At the HSE06 level, Ga2Cu2ZrHf (P-6m2) (2/2 superlattice) shows a formation energy of -0.4 eV per atom.
At the PET-OMat-S (machine-learned potential) level, Mg2GeSiN4 (I-4) shows a formation energy of -0.9 eV per atom.
According to LDA, MoWSiGe3 (Amm2) (1 + 1 superlattice) (remark: doubtful: it includes the strain energy of another functional's geometry) has a formation energy of -0.2 eV per atom.
At the PBEsol level, YScAu2Cd2 (P4mm) (2 + 2 superlattice) shows a formation energy of -0.5 eV per atom.
According to PBEsol, TiZrGe2O8 (I-4m2) (1/1 superlattice) has a formation energy of -2.5 eV per atom.
At the MS-PBEl level, GaRuSc (Imma) (remark: doubtful: it includes the strain energy of another functional's geometry) shows a formation energy of -0.6 eV per atom.
At the SevenNet-0 (machine-learned potential) level, AgPtIr2W2Mo2 (Pmm2) (1/1 superlattice) shows a formation energy of -0.1 eV per atom.
At the PBEsol level, BaLaLuO2 (P4/mmm) (1 + 1 superlattice) shows a formation energy of -2.3 eV per atom.
According to r2SCAN+D4, Bi2Cd2SrBaH2 (P4mm) (1/1 superlattice) has a formation energy of -0.6 eV per atom.
At the PET-OMat-S (machine-learned potential) level, GaCr2 (I4/mmm) shows a formation energy of 0.0 eV per atom.
At the HSE06 level, SnGeS4 (I-4) (1 + 1 superlattice) shows a formation energy of -0.4 eV per atom.
At the r2SCAN+D3(BJ) level, Po3P2 (R-3m) shows a formation energy of 0.3 eV per atom.